Computed values

Formula, Space group, System, Method, Result
ordered MoS0.5SeTe0.5, C2/m, -, LDA, directionally averaged hole effective mass (harmonic mean) 1.349 m_0
C15 Ir2Yb, -, "Lu incorporated on the Yb sublattice, 1 in 8", r2SCAN, substitutional energy -0.60 eV
copper aluminate, I4_1/amd, "Si incorporated on the Al sublattice, 1 in 8", r2SCAN, density of electronic states g(E) within roughly 0.4 eV on either side of the Fermi level 0.246 states/eV per atom; spin polarisation near the Fermi level -96.35 %; M_tot per cell 3 Bohr magnetons; max. atomic spin moment ms 0.573 Bohr magnetons
Mg2NiCu, Fm-3m, "(110) surface, 4.3 Å film", PBEsol, density of electronic states g(E) within roughly 0.2 eV on either side of the Fermi level 0.573 states/eV per atom